Computed values

Compound & Symmetry & System & Method & Remark & Result \\
\hline
GeAsSe & Pnna & interstitial Au, in the growth that favours it most, with chemical potentials relative to the elements of -0.03 eV for Au & r²SCAN+rVV10 with HSE06 band edges & a lower state may be missing; the defect may not keep this charge in a larger cell; not checked against measurements & defect formation energy ΔH$_{D}$,q (q = +2, E$_{F}$ = E$_{V}$) 0.01 eV \\
Al(CH$_{3}$)$_{2}$Cl* dissociation to Al(CH$_{3}$)Cl* and CH$_{3}$* on the Al-terminated Al$_{3}$Ta(110) surface at a precoverage of 8.6 Cl nm⁻² & - & surface cell area 1.4 nm² & RPBE//rev-vdW-DF2 & the surface itself rearranges; an adsorbed state may be short-lived; the layer has a lower arrangement that the search missed; may include a further rebuilding of the surface; no saddle, and the path may rise further; the reactant is unbound in this method, so this means little & E$_{max}$(proposed path) − E(adsorbed reactant) 0.11 eV \\